Calculated properties

Task: estimate the HSE03 result for PtTi3 [Pm-3n].
Answer: K0 174 GPa

Q: What does r2SCAN give for Au3Pd2CuCa6 [Cmmm]?
A: The K0 is 54 GPa.

Q: What does PET-OMat-S (machine-learned potential) give for InRu2Y3 [P4/mmm]?
A: The K0 is 83 GPa.

Q: What does r2SCAN give for Ni8Co3 [C2/m]?
A: The K0 is 220 GPa.

Task: estimate the PET-OMAD-S (machine-learned potential) result for Ca4BaTe2Se3 [Cm].
Answer: K0 41 GPa

Q: What does PBEsol give for AlIrRuZr [F-43m]?
A: The K0 is 224 GPa.

Q: What does SevenNet-0 (machine-learned potential) give for MoTi2Ge2 [P4/mbm]?
A: The K0 is 150 GPa.

Q: What does PBEsol give for Zr3Mn2Zn [P4/mmm]?
A: The K0 is 141 GPa.

Q: What does r2SCAN give for FrLuS2 [R-3m]?
A: The K0 is 47 GPa.

Q: What does Stillinger-Weber (force field) give for Cd6S5Se [C222]?
A: The K0 is 60 GPa.

Q: What does r2SCAN give for BiSc2Y2Te3 [Cmmm]?
A: The K0 is 63 GPa.

Q: What does PET-MAD-S 1.6 (machine-learned potential) give for NaKPH [P3m1]?
A: The K0 is 20 GPa.

Q: What does r2SCAN give for Sc4Zr3TiCo8 [Pm-3m] (remark: doubtful)?
A: The K0 is 122 GPa.

Task: estimate the PET-OMat-S (machine-learned potential) result for Bi2Ba4S [I4/mmm].
Answer: K0 26 GPa

Q: What does PBEsol give for Sn2SrCs2Se4 [C2/m]?
A: The K0 is 22 GPa.

Q: What does EAM (force field) give for Cu10NiCo3 [C2]?
A: The K0 is 129 GPa.